Computed values

| compound | system | functional | remark | result |
|---|---|---|---|---|
| (0001) face of bare ruthenium | ordered monolayer of the carboxylic acid C13H23F3O2 (R-COOH → RCOO* + ½ H2, R = 12,12,12-trifluorododecyl), 3.97 × 10¹⁴ molecules/cm², 1 per cell | rev-vdW-DF2 | not checked against measurements | grafting energy per molecule from the vapour onto the ungrafted surface (favourable when negative) -2.29 eV; area-normalised energy of reaction between the uncoated substrate and the vapour (negative when exothermic) -9.1 eV/nm²; substrate work function before coating 5.34 eV |
| clean (100) facet of TiN | ordered monolayer of the thiol C8H18S (R-SH → RS* + ½ H2, R = octyl), 4.48 × 10¹⁴ molecules/cm², 2 per cell | optB88-vdW on rev-vdW-DF2 geometries | not checked against measurements | grafting energy per molecule from the vapour onto the ungrafted surface (favourable when negative) -2.13 eV |
| (110) face of bare molybdenum | ordered monolayer of the sulfonic acid C12H26O3S (R-SO3H → RSO3* + ½ H2, R = dodecyl), 4.09 × 10¹⁴ molecules/cm², 2 per cell | optB88-vdW on rev-vdW-DF2 geometries | not checked against measurements | grafting energy per molecule from the vapour onto the ungrafted surface (favourable when negative) -3.93 eV |
| bare (-111)-oriented monoclinic ZrO2 surface | ordered monolayer of the thiol C6H6S (R-SH → RS* + H*, R = phenyl, H* on a surface anion), 2.25 × 10¹⁴ molecules/cm², 1 per cell | r²SCAN+rVV10 on rev-vdW-DF2 geometries | not checked against measurements | grafting energy per molecule from the vapour onto the ungrafted surface (favourable when negative) -2.15 eV |
| α-Al2O3(0001) hydroxylated to 15.3 bridge-bonded OH per nm² | ordered monolayer of the silanetriol C12H28O3Si (O-H* + R-Si(OH)3 → O-Si(OH)2R* + H2O, R = dodecyl), 3.41 × 10¹⁴ molecules/cm², 2 per cell | rev-vdW-DF2 | not checked against measurements; the silanes aren't cross-linked | grafting energy per molecule from the vapour onto the ungrafted surface (favourable when negative) -1.33 eV; area-normalised energy of reaction between the uncoated substrate and the vapour (negative when exothermic) -4.5 eV/nm² |
| bare anatase TiO2(101) | ordered monolayer of the phosphonic acid C18H39O3P (R-PO(OH)2 → RPO3H* + H*, R = octadecyl, H* on a surface anion), 3.45 molecules per nm², 2 per cell | rev-vdW-DF2 | not checked against measurements | grafting energy per molecule from the vapour onto the ungrafted surface (favourable when negative) -3.59 eV; area-normalised energy of reaction between the uncoated substrate and the vapour (negative when exothermic) -12.4 eV/nm² |
| (111) face of bare copper | ordered monolayer of the amine C10H6F17N (R-NH2 → RNH2*, R = 1H,1H,2H,2H-perfluorodecyl), 3.64 × 10¹⁴ molecules/cm², 2 per cell | r²SCAN+rVV10 on rev-vdW-DF2 geometries | not checked against measurements | grafting energy per molecule from the vapour onto the ungrafted surface (favourable when negative) -1.62 eV; substrate work function before coating 4.93 eV |
| bare (001)-oriented monoclinic HfO2 surface | ordered monolayer of the amine C8H19N (R-NH2 → RNH2*, R = octyl), 2.53 × 10¹⁴ molecules/cm², 2 per cell | r²SCAN+rVV10 on rev-vdW-DF2 geometries | not checked against measurements; includes a rearrangement of the surface | grafting energy per molecule from the vapour onto the ungrafted surface (favourable when negative) -2.50 eV |
| bare (001)-oriented monoclinic WO3 surface | ordered monolayer of the carboxylic acid C19H38O2 (R-COOH → RCOO* + H*, R = octadecyl, H* on a surface anion), 3.69 × 10¹⁴ molecules/cm², 2 per cell | r²SCAN+rVV10 on rev-vdW-DF2 geometries | not checked against measurements; protons moved, so the layer isn't quite the equation's product | grafting energy per molecule from the vapour onto the ungrafted surface (favourable when negative) -2.85 eV |
| (110) face of bare tungsten | ordered monolayer of the amine C10H6F17N (R-NH2 → RNH2*, R = 1H,1H,2H,2H-perfluorodecyl), 2.83 × 10¹⁴ molecules/cm², 1 per cell | BEEF-vdW on rev-vdW-DF2 geometries | not checked against measurements | grafting energy per molecule from the vapour onto the ungrafted surface (favourable when negative) -1.82 eV; substrate work function before coating 5.07 eV |
| bare Au(111) | ordered monolayer of the thiol C12H26S (R-SH → RS* + ½ H2, R = dodecyl), 5.49 molecules per nm², 2 per cell | BEEF-vdW on rev-vdW-DF2 geometries | not checked against measurements; without the metal adatoms that real thiolates bind; without the herringbone reconstruction | grafting energy per molecule from the vapour onto the ungrafted surface (favourable when negative) -0.50 eV |
| bare wurtzite ZnO(10-10) | ordered monolayer of the phosphonic acid C18H39O3P (R-PO(OH)2 → RPO3H* + H*, R = octadecyl, H* on a surface anion), 2.98 × 10¹⁴ molecules/cm², 1 per cell | BEEF-vdW on rev-vdW-DF2 geometries | not checked against measurements | grafting energy per molecule from the vapour onto the ungrafted surface (favourable when negative) -3.83 eV |
| silanol-terminated (101) alpha-cristobalite SiO2 with 4.9 Q³ Si-OH sites per nm² | ordered monolayer of the silanetriol C12H12O3Si (O-H* + R-Si(OH)3 → O-Si(OH)2R* + H2O, R = biphenyl-4-yl), 2.45 × 10¹⁴ molecules/cm², 1 per cell | rev-vdW-DF2 | not checked against measurements; the silanes aren't cross-linked | grafting energy per molecule from the vapour onto the ungrafted surface (favourable when negative) -1.38 eV; area-normalised energy of reaction between the uncoated substrate and the vapour (negative when exothermic) -3.4 eV/nm² |
| (0001) face of bare cobalt | ordered monolayer of the amine C12H27N (R-NH2 → RNH2*, R = dodecyl), 4.76 × 10¹⁴ molecules/cm², 1 per cell | optB88-vdW on rev-vdW-DF2 geometries | not checked against measurements | grafting energy per molecule from the vapour onto the ungrafted surface (favourable when negative) -2.12 eV |
| (111) face of Si with one Si–H bond per top-layer atom | ordered monolayer of the alkene C14H28 (Si-H* + R-CH=CH2 → Si-CH2CH2R*, R = dodecyl), 3.13 × 10¹⁴ molecules/cm², 2 per cell | optB88-vdW on rev-vdW-DF2 geometries | not checked against measurements | grafting energy per molecule from the vapour onto the ungrafted surface (favourable when negative) -2.68 eV |
| clean (111) facet of Cu2O | ordered monolayer of the thiol C8H18S (R-SH → RS* + H*, R = octyl, H* on a surface anion), 3.23 × 10¹⁴ molecules/cm², 1 per cell | r²SCAN+rVV10 on rev-vdW-DF2 geometries | not checked against measurements; a non-stoichiometric surface may be more stable; includes a rearrangement of the surface | grafting energy per molecule from the vapour onto the ungrafted surface (favourable when negative) -2.46 eV |